Computed values

[GGA-PBE] Mn2CuKS3 (Fmmm, orthorhombic): E_form = -0.76 eV per atom
[r²SCAN] Bi3GdCa3 (P213, cubic): V/N = 31.7 Å³ per atom
[r²SCAN] MnMo2Si2 (P4/mbm, tetragonal): largest site-resolved magnetic moment = 3.66 μ_B, magnetisation μ0M = 0.00 T, magnitude of the spin polarization at the Fermi level = 0.0 %, E(lowest non-FM order) − E(FM) = -263.1 meV per magnetic atom
[r²SCAN] MnLa3N3 (Cmcm, orthorhombic): largest site-resolved magnetic moment = 2.97 μ_B, magnetisation μ0M = 0.00 T, magnitude of the spin polarization at the Fermi level = 0.0 %, E(lowest non-FM order) − E(FM) = -40.3 meV per magnetic atom
[r2SCAN+rVV10] CoTiAs (Pnma, orthorhombic): E_form = -0.79 eV per atom
[r2SCAN+U] FeNiMgO4 (Imma, orthorhombic): total magnetic moment per atom = 0.00 μB/atom
[r2SCANh] BiBaO2F (Cmcm, orthorhombic): calculated Eg = 4.27 eV
[r²SCAN] ULi4Rb2O6 (P-3m1, trigonal): total magnetic moment per atom = 0.00 μB/atom
[r2SCAN+U fit to orders] CaNiSe2O6 (C2/c, monoclinic), transition: Néel: θCW (fit to energies of magnetic configurations) = 0.0 K
[the learned potential PET-MAD, at its own relaxed structure and not DFT's] W5Si2As (Fmmm, orthorhombic): MLIP-relaxed volume = 14.46 Å³ per atom, MLFF formation energy at the MLFF-optimized geometry = -0.004 eV per atom, MLIP E_hull (MLIP-relaxed structure) = 132 meV per atom
[r²SCAN] LiMnPdGe (F-43m): mass density = 7.03 g/cc, energy above the convex hull of competing phases = 21 meV per atom, atomization energy per atom = 3.64 eV per atom, Fermi-level density of states = 0.23 per eV per atom
[GGA-PBE] Sn3Pt2La3 (Cmcm, orthorhombic): mass density = 9.11 g/cc, energy above the convex hull of competing phases = 25 meV per atom, atomization energy per atom = 5.14 eV per atom, Fermi-level density of states = 0.40 per eV per atom
[GGA-PBE] Na2BrCl (R-3m, rhombohedral): total magnetic moment per atom = 0.00 μB/atom
[PBEsol with Hubbard-I f levels] BeEuSbO5 (C2/c, monoclinic): calculated Eg in the Hubbard-I limit (zero or 4f-level-limited) = 3.2 eV
[r²SCAN] cubic ZrMgF6: V/N = 15.9 Å³ per atom
[optB86b-vdW] SnP2F2 (Pm, monoclinic): E_form = -1.33 eV per atom